PdCoGe (100) in P4/nmm, no. 129, 3.6 Å film; optB88-vdW; DOS near EF (about ±0.2 eV) 1.034 states/eV per atom; spin polarisation in the vicinity of the Fermi level -62.20 %; maximum local spin moment 1.354 μ_B
Al2Co (11-20) in P-3m1, no. 164, 5.5 Å film; DFT-LDA; DOS near EF (about ±0.2 eV) 0.937 states/eV per atom; spin polarisation in the vicinity of the Fermi level -31.59 %; maximum local spin moment 0.818 μ_B
Sc, film, in (111) orientation,, about 8 Å thick, with Ti for the outermost Sc; r²SCAN; DOS near EF (about ±0.2 eV) 1.155 states/eV per atom; spin polarisation in the vicinity of the Fermi level -3.82 %; maximum local spin moment 1.355 μ_B
SnPdAg2 in Pmmn, no. 59; DFT-LDA; DOS near EF (about ±0.2 eV) 0.331 states/eV per atom
LuNi2B2C in I4/mmm, (100) surface, 3.5 Å film; r²SCAN; DOS near EF (about ±0.2 eV) 0.508 states/eV per atom
SnP in I4mm, (100) surface, 5.8 Å film; GGA-PBE (remark: doubtful); DOS near EF (about ±0.2 eV) 0.715 states/eV per atom
In2SbBi in P2_1/m, no. 11; GGA-PBE (remark: doubtful); DOS near EF (about ±0.2 eV) 0.265 states/eV per atom
CdI2-type FeBr2 in P-3m1, no. 164, isolated sheet, 2 layers; GGA-PBE; DOS near EF (about ±0.2 eV) 1.056 states/eV per atom; spin polarisation in the vicinity of the Fermi level -100 %; maximum local spin moment 3.363 μ_B
MnP, (001) film, about 9 Å thick, with Sb for the outermost P; GGA-PBE; DOS near EF (about ±0.2 eV) 0.678 states/eV per atom; spin polarisation in the vicinity of the Fermi level -28.17 %; maximum local spin moment 2.569 μ_B
AlFeMo (100) in I4mm, no. 107, 5.7 Å film; RPBE (remark: doubtful); DOS near EF (about ±0.2 eV) 1.087 states/eV per atom
Fe2Si (001) in I4/mmm, no. 139, 4.4 Å film; r²SCAN; DOS near EF (about ±0.2 eV) 0.677 states/eV per atom; spin polarisation in the vicinity of the Fermi level -34.44 %; maximum local spin moment 2.431 μ_B
NiIrSi2 (010) in Pmc2_1, no. 26, 17.9 Å film; PW91 (remark: doubtful: the k-mesh, or the interpolation on it, may be too coarse); DOS near EF (about ±0.2 eV) 0.326 states/eV per atom
C40 TaGe2 (0001), 9.1 Å film; vdW-DF-cx; DOS near EF (about ±0.2 eV) 0.646 states/eV per atom
CrSb2 (001) in Pnnm, no. 58, 6.3 Å film; GGA-PBE (remark: not the ground state); DOS near EF (about ±0.2 eV) 0.543 states/eV per atom; spin polarisation in the vicinity of the Fermi level 7.32 %; maximum local spin moment 4.127 μ_B
Al; r2SCAN+D3(BJ); DOS near EF (about ±0.2 eV) 0.342 states/eV per atom; mean Fermi velocity ⟨vF⟩ 15.46 10⁵ m/s
V2CSi in R-3m, no. 166; r²SCAN; DOS near EF (about ±0.2 eV) 0.945 states/eV per atom; mean Fermi velocity ⟨vF⟩ 2.866 10⁵ m/s
monteponite (CdO), (001) facet, 9.6 Å film; GGA-PBEsol; DOS near EF (about ±0.2 eV) 0.070 states/eV per atom
CoPt in Pmma, (001) surface, 4.6 Å film; AM05; DOS near EF (about ±0.2 eV) 1.230 states/eV per atom; spin polarisation in the vicinity of the Fermi level -68.47 %; maximum local spin moment 1.994 μ_B
ZrHf4N5 in Immm, no. 71; GGA-PBEsol; DOS near EF (about ±0.2 eV) 0.284 states/eV per atom
Ti2GeSi3 (001) in P2/c, no. 13, 8.6 Å film; GGA-PBE; DOS near EF (about ±0.2 eV) 0.673 states/eV per atom
TiZrGeSi3 (100) in C2, no. 5, 4.3 Å film; GGA-PBEsol; DOS near EF (about ±0.2 eV) 0.502 states/eV per atom
RhB (10-10) in P6_3/mmc, no. 194, 5.8 Å film; GGA-PBEsol (remark: doubtful); DOS near EF (about ±0.2 eV) 0.244 states/eV per atom
VAsBr in P3m1, no. 156, isolated sheet, 1 layer; PBE+D3(BJ) (remark: doubtful); DOS near EF (about ±0.2 eV) 0.968 states/eV per atom; spin polarisation in the vicinity of the Fermi level 88.83 %; maximum local spin moment 0.890 μ_B
Nb2TaN3 in P-6m2, no. 187; r²SCAN; DOS near EF (about ±0.2 eV) 0.060 states/eV per atom